Simulation summary

Q: What does r2SCAN give for Hf₆Co₁₆Ge₇ (No. 225)?
A: The 4p orbital population per Ge atom (occupied states) is 3.2 and the EF-referenced center of mass of the occupied Ge 4p partial DOS is -4.47 eV.

Q: What does r2SCAN give for La2Ir5Ga4 (Fmmm)?
A: The 5d orbital population per La atom (occupied states) is 2.0, the EF-referenced center of mass of the occupied La 5d partial DOS is -2.88 eV, the 4f orbital population per La atom (occupied states) is 0.2, the EF-referenced center of mass of the occupied La 4f partial DOS is -1.88 eV, the 5d orbital population per Ir atom (occupied states) is 8.1 and the EF-referenced center of mass of the occupied Ir 5d partial DOS is -2.57 eV.

Q: What does r2SCAN give for K₂CuMnS₄ (No. 70)?
A: The 3p orbital population per S atom (occupied states) is 4.8 and the mean energy of the filled sulfur 3p states measured from the valence band edge is -2.79 eV.

Task: estimate the r2SCAN result for Cs2MgH4 (I4/mmm).
Answer: 5p orbital population per Cs atom (occupied states) 6.0, mean energy of the filled cesium 5p states measured from the valence band edge -7.94 eV, 1s orbital population per H atom (occupied states) 1.7 and mean energy of the filled hydrogen 1s states measured from the valence band edge -1.20 eV

Task: estimate the r2SCAN result for BaMgRuIn₂ (No. 123).
Answer: 5p orbital population per In atom (occupied states) 2.4 and EF-referenced center of mass of the occupied In 5p partial DOS -2.16 eV

Q: What does r²SCAN+U give for Rb₂MnSbF₆ (No. 139)?
A: The 4p orbital population per Rb atom (occupied states) is 6.0, the mean energy of the filled rubidium 4p states measured from the valence band edge is -11.30 eV, the 3d orbital population per Mn atom (occupied states) is 5.1, the mean energy of the filled manganese 3d states measured from the valence band edge is -2.73 eV, the 5s orbital population per Sb atom (occupied states) is 1.8 and the mean energy of the filled antimony 5s states measured from the valence band edge is -7.47 eV.

Q: What does r²SCAN+U give for Fe2V3Sb(PO4)6 (P1)?
A: The 5p orbital population per Sb atom (occupied states) is 1.1, the mean energy of the filled antimony 5p states measured from the valence band edge is -8.90 eV, the 3p orbital population per P atom (occupied states) is 1.0, the mean energy of the filled phosphorus 3p states measured from the valence band edge is -6.91 eV, the 2p orbital population per O atom (occupied states) is 5.0 and the mean energy of the filled oxygen 2p states measured from the valence band edge is -4.75 eV.

Q: What does r2SCAN give for TmNiSb (No. 216)?
A: The 5d orbital population per Tm atom (occupied states) is 2.3, the mean energy of the filled thulium 5d states measured from the valence band edge is -2.84 eV, the 3d orbital population per Ni atom (occupied states) is 8.9, the mean energy of the filled nickel 3d states measured from the valence band edge is -1.95 eV, the 5s orbital population per Sb atom (occupied states) is 1.5 and the mean energy of the filled antimony 5s states measured from the valence band edge is -10.14 eV.